First-principles data

1. Sc4In3AlN8 (space group Pm): DFT-HSE06 theoretical largest spacing between adjacent energy levels near the Fermi level 2.280 eV, theoretical energy gap between occupied and unoccupied states 2.280 eV
2. Ta₂Pt₄Ni₃ (space group C2/m): DFT-HSE06 theoretical electronic band gap 0.00 eV
3. Sr₃ZnN (space group R3̄m), Ni incorporated on the Zn sublattice, 1 in 7: DFT-r2SCAN cell parameter a 7.381 angstrom, length of lattice vector c 9.044 angstrom, mean distance between the dopant and its 12 nearest neighbours 3.648 angstrom, change in average atomic volume -0.880 %
4. CsCdAs, thin (100)-oriented layer, about 9 Å thick (on the ordered crystal's own axes), with Bi for the outermost As: DFT-PBEsol ⟨dNN⟩ 3.043 angstrom, z_max − z_min of the atomic positions 7.679 angstrom, nearest-neighbour distance from a substitution site to the rest of the slab 2.804 angstrom
5. Mg₂Au₄AgZn (space group P4/mmm), neutral Au on the Ag site, 32-atom cell: GAM density of states within about 0.4 eV of the Fermi energy 0.272 states/eV per atom
6. CPb₃ (space group Pmmn): PET-OMat-S (machine-learned potential) cell volume per atom 29.9 Å³ per atom
7. YSO (space group Cmce): DFT-r2SCAN E_f -2.92 eV/atom
8. (001)-oriented IrSbTe surface (space group P2₁3), 9.6 Å film: DFT-HSE06 theoretical electronic band gap 0.62 eV
9. Fe7Si (space group I4/mmm), (100) surface, 7.9 Å film: DFT-HSE06 (remark: doubtful) workfunction 4.77 eV
10. Ti3Cu4Ge2 (space group P-62m), (10-10) surface, 5.3 Å film: DFT-HSE06 density of states within about 0.2 eV of the Fermi energy 0.593 states/eV per atom
11. Pd4Cu (space group I4/mmm), Zn substituting for Cu, 1 in 5: DFT-r2SCAN cell parameter a 2.753 angstrom, length of lattice vector c 18.87 angstrom, mean distance between the dopant and its 12 nearest neighbours 2.663 angstrom, change in average atomic volume 0.365 %
12. Hf2ZrN (space group Cmmm), (100) surface, 4.8 Å film: DFT-HSE06 density of states within about 0.2 eV of the Fermi energy 0.893 states/eV per atom